Computed values

tetragonal ZnPtY₂ (P4/mmm, no. 123), neutral Y self-interstitial (Yᵢ), 32-atom cell, μi = μi(pure element) / r²SCAN (remark: doubtful: it includes the strain energy of another functional's geometry) / defect formation energy 3.11 eV
rhombohedral Al₃GaSb₄ (R3m, no. 160), In atom occupying a Ga lattice site (In_Ga), site fraction 1/4 / LDA / calculated widest gap near the Fermi level 0.419 eV / calculated gap between filled and empty levels 0.419 eV
CuPt-ordered Ga2AsSb (R3m), (11-20) surface, 6.4 Å film / LDA / ionization potential 4.94 eV
WAlAs (I4mm), (110) surface, 11.6 Å film / PBEsol / mean distance to the nearest neighbour 2.598 Å / distance between the film's outermost nuclei 9.527 Å / shortest distance between two atoms 2.513 Å